Calculated properties

a free-standing (011) film of 8 cation layers cut from monoclinic (P21/c) ZrO2, with 1 × (O replaced by NH) on each face per 38 Å² cell
functional: r²SCAN+rVV10
remark: not checked against measurements
surface excess stress parallel to the cell edge of length 5.13 Å (positive values indicate tension): -0.77 N/m
surface stress f_⊥ (perpendicular to the 5.13 Å cell edge, positive for tension): 2.45 N/m
unsigned shear surface stress along the cell's 5.13 Å side: 0.77 N/m